Simulation summary

Li3Hg2Tl [P4/mmm]; r2SCAN; average Bader charge of Li: 0.87 e; average Bader charge of Hg: -0.92 e; average Bader charge of Tl: -0.76 e